First-principles data

Compound & Space group & System & Functional & Volume [Å³ per atom] \\
\hline
AlSiP & P3m1 & - & PET-OMAD-S (machine-learned potential) & 20.4 \\
Zr2SSe2Te & Pm & +1.6% [001] uniaxial strain & DFT-LDA & 24.9 \\